Benchmark for NaLaP2O7 (Pnma)

Density
- calculated, r2SCAN: 3.8 g/cm³
- measured: 3.81 g/cm³ (single crystal, calculated from X-ray cell, X-ray diffraction)